Simulation summary

bilayer of MoSiGeN4 (N-Ge-N-Mo-N-Si-N from the bottom) on WSi2N4 with its upper layer shifted 7/12 of the cell's long diagonal from AbBcBbA AbBcBbA stacking, sites lettered from the bottom, anions in capitals, strained to a common lattice, AbBcBbA BcCaCcB is at 1/3
functional: r2SCAN+rVV10
remark: not checked against measurements
E − E(AbBcBbA BcCaCcB): 11.06 meV per unit cell
van der Waals gap (distance between facing atomic planes): 2.974 Å
ΔV (top vacuum − bottom vacuum): 512.7 mV